With PBE+D3(BJ), we obtain for NbWS4 (space group P-6m2) (+2% biaxial strain in the (0001) plane) a computed energy gap of 0.00 eV.
Calculations on W2Mo2SSe7 (space group P3m1) with vdW-DF-cx yield a computed energy gap of 0.69 eV.